First-principles data

InAl3P4 in P-43m, Si on P's site, an ordered alloy / r2SCAN meta-GGA (remark: this charge state isn't settled) / silicon Bader net charge at a total defect charge of +1: -1.55 e